Calculated properties

At the DFT (r2SCAN) level, the Bi_Si-H_i associate in Si (charge 0, C3v symmetry, local vibrational mode: the highest of 2, mainly a stretch of Si-H) shows an isotope shift of the harmonic wavenumber (D in place of the defect's H) of -519.9 cm-1, a harmonic H/D wavenumber ratio (D in place of the defect's H) of 1.396 and an isotope shift of the harmonic wavenumber (³⁰Si in place of ²⁸Si at a Si 1.54 Å from the defect's H) of -1.6 cm-1.